DFT results

compound & space group & theory & reflectance (450 nm) [%] & reflectance (550 nm) [%] & reflectance (633 nm) [%] & reflectance (650 nm) [%] \\
\hline
intermetallic Ba$_3$Pd$_4$Al$_2$ & C2/m, #12 & r²SCAN & 43 & 50 & 55 & 57 \\